Crystal	Space group	Case	Method	Remark	Surface energy [J/m2]
B19 WIr(001) surface	-	d_slab = 14.4 Å	r²SCAN	-	2.65
Hf4MoPd	P4/mmm	(110) surface, 9.4 Å film	r2SCAN+SOC	doubtful: it includes the strain energy of another functional's geometry	1.89
Zn2InAl2 intermetallic	I4/mmm, no. 139	(100)-oriented surface, d_slab = 4.0 Å	BEEF-vdW	-	0.80
AuCu intermetallic	Pm-3m, no. 221	(110)-oriented surface, d_slab = 4.3 Å	MACE-MPA-0 (machine-learned potential)	-	0.89
MnP-type WP(010) surface	-	d_slab = 6.5 Å	r²SCAN	-	2.14
L10 VIr(101) surface	P4/mmm, no. 123	d_slab = 8.7 Å	PBEsol	-	2.62
Ag2 Cu1 P1 S4(100) surface	I-4, no. 82	d_slab = 5.5 Å	PBEsol	-	0.44
La2ScAg	P4mm	(110) surface, 15.1 Å film	HSE06	doubtful: it includes the strain energy of another functional's geometry	0.75
Au3Ag2In4 intermetallic	P3m1, no. 156	(11-20)-oriented surface, d_slab = 9.0 Å	WC	doubtful: it includes the strain energy of another functional's geometry	0.86
Pd4Ag3 intermetallic	I4/mmm, no. 139	(001)-oriented surface, d_slab = 14.0 Å	EAM (force field)	-	0.87
BaPtPdIn2 intermetallic	P4/nmm, no. 129	(100)-oriented surface, d_slab = 4.7 Å	MS0	doubtful: it includes the strain energy of another functional's geometry	0.70
potassium zinc antimonide (KZnSb)	P-6m2, no. 187	(11-20)-oriented surface, d_slab = 11.2 Å	r2SCAN+SOC	-	0.47
iron aluminum germanide (Fe3AlGe)	R-3m, no. 166	(10-11)-oriented surface, d_slab = 12.6 Å	HSE06	doubtful: it includes the strain energy of another functional's geometry	1.84
beta-BaZrF6(110) surface	-	d_slab = 12.6 Å	PBEsol	-	0.31
Ti4PdS8	I-4m2	(001) surface, 9.9 Å film	vdW-DF	doubtful: it includes the strain energy of another functional's geometry	0.35
lanthanum gold oxide (LaAuO)	R-3m, no. 166	(11-20)-oriented surface, d_slab = 10.1 Å	SCAN+rVV10	doubtful: it includes the strain energy of another functional's geometry	0.90
Rh4Co intermetallic	R-3m, no. 166	(11-20)-oriented surface, d_slab = 6.6 Å	r2SCAN+rVV10	doubtful: it includes the strain energy of another functional's geometry	2.80
ZrW4Mo5 intermetallic	P4/mmm, no. 123	(110)-oriented surface, d_slab = 6.7 Å	vdW-DF3-opt2	doubtful: it includes the strain energy of another functional's geometry	3.18
Ir3Rh5 intermetallic	P4/mmm, no. 123	(110)-oriented surface, d_slab = 3.8 Å	HISS	doubtful: it includes the strain energy of another functional's geometry	3.00
titanium aluminum vanadium carbide (TiAlV2C4)	C2/m, no. 12	(010)-oriented surface, d_slab = 4.4 Å	LDA	doubtful: it includes the strain energy of another functional's geometry	3.73
AgCu6 intermetallic	Immm, no. 71	(010)-oriented surface, d_slab = 8.7 Å	r²SCAN	-	1.58
CaCuBi intermetallic	Pnma, no. 62	(010)-oriented surface, d_slab = 4.6 Å	SevenNet-0 (machine-learned potential)	-	0.50
MgGa3 intermetallic	Pm-3m, no. 221	(111)-oriented surface, d_slab = 4.8 Å	HSE06	doubtful: it includes the strain energy of another functional's geometry	0.53
gallium aluminum oxide (Ga2Al3O8)	C2/m, no. 12	(100)-oriented surface, d_slab = 4.5 Å	MACE-MPA-0 (machine-learned potential)	-	0.96